First-principles data

NaLiSrSe2 in P3m1
functional: PBEsol
low-frequency dielectric constant: 10.3

cubic OsYNaH6 in F-43m
functional: PBEsol
low-frequency dielectric constant: 11.7

monoclinic AlGa2P2As in Cm
functional: r²SCAN
low-frequency dielectric constant: 11.2

MgNb2O6 in Pbcn
functional: PBEsol
low-frequency dielectric constant: 22.2
experiment: static permittivity = 21.4 (ceramic, at microwave frequencies)